First-principles data

Zn2Li2PSb [R3m] | SevenNet-0 (machine-learned potential) | Hill shear modulus 16.39 GPa | Young's modulus (Voigt–Reuss–Hill average) 43.36 GPa | elastic stiffness c11 68.01 GPa | elastic stiffness c12 38.20 GPa | elastic stiffness c13 27.15 GPa | elastic stiffness c33 52.54 GPa
Ga4PAs2Sb [P-42m] | LDA | Hill shear modulus 42.43 GPa | Young's modulus (Voigt–Reuss–Hill average) 106.8 GPa | elastic stiffness c11 114.1 GPa | elastic stiffness c12 53.63 GPa | elastic stiffness c13 53.76 GPa
SnAuZr4C2 [P-6m2] | PBEsol | Hill shear modulus 68.22 GPa | Young's modulus (Voigt–Reuss–Hill average) 177.6 GPa | elastic stiffness c11 256.5 GPa | elastic stiffness c12 93.22 GPa | elastic stiffness c13 96.07 GPa | elastic stiffness c33 260.2 GPa
MgCdO2 [R3m] | MACE-MPA-0 (machine-learned potential) | Hill shear modulus 31.37 GPa | Young's modulus (Voigt–Reuss–Hill average) 84.84 GPa | energy difference ΔE with respect to the R-3m phase 38.77 meV atom⁻¹ | Poisson's ratio (Voigt–Reuss–Hill average) 0.352 | polycrystalline P-wave velocity 5.341 km/s | vt (polycrystal) 2.550 km/s
IrTa [Cmcm] | PET-OMat-S (machine-learned potential) | Hill shear modulus 83.54 GPa | Young's modulus (Voigt–Reuss–Hill average) 226.0 GPa | energy difference ΔE with respect to the P4/mmm phase -10.25 meV atom⁻¹ | Poisson's ratio (Voigt–Reuss–Hill average) 0.353 | polycrystalline P-wave velocity 4.440 km/s | vt (polycrystal) 2.118 km/s
In2MgGeO6 [R3] | SevenNet-0+D3(BJ) (machine-learned potential) | Hill shear modulus 68.01 GPa | Young's modulus (Voigt–Reuss–Hill average) 176.5 GPa | elastic stiffness c11 275.9 GPa | elastic stiffness c12 130.0 GPa | elastic stiffness c13 84.09 GPa | elastic stiffness c33 194.0 GPa
ZnMg3STe3 [Pmm2] | SevenNet-0 (machine-learned potential) | Hill shear modulus 14.13 GPa | Young's modulus (Voigt–Reuss–Hill average) 37.96 GPa | maximum phonon frequency at Γ (simulation cell) 322.6 1/cm | formation energy referenced to the Pmm2 phases of Mg4STe3 and Zn4STe3 -21.15 meV atom⁻¹ | Poisson's ratio (Voigt–Reuss–Hill average) 0.343 | polycrystalline P-wave velocity 3.929 km/s
TaRe [Pm-3m] | PBEsol | Hill shear modulus 152.9 GPa | Young's modulus (Voigt–Reuss–Hill average) 393.2 GPa | elastic stiffness c11 550.0 GPa | elastic stiffness c12 184.4 GPa | elastic stiffness c44 135.6 GPa | Poisson's ratio (Voigt–Reuss–Hill average) 0.286